According to DFT-r2SCAN, Cu3Sn in Cmcm has a u_rms(Cu) along a at 298 K of 0.107 Å, a square root of the b-axis mean-square displacement of Cu at 298 K of 0.112 Å, an rms displacement of Cu along c at 298 K of 0.091 Å, a u_rms(Sn) along a at 298 K of 0.081 Å, a square root of the b-axis mean-square displacement of Sn at 298 K of 0.087 Å and an rms displacement of Sn along c at 298 K of 0.087 Å.
According to r2SCAN+rVV10, TlAgThSe3 in Cmcm has a u_rms(Th) along a at 298 K of 0.077 Å, a square root of the b-axis mean-square displacement of Th at 298 K of 0.120 Å, an rms displacement of Th along c at 298 K of 0.089 Å, a u_rms(Se) along a at 298 K of 0.105 Å, a square root of the b-axis mean-square displacement of Se at 298 K of 0.115 Å and an rms displacement of Se along c at 298 K of 0.114 Å.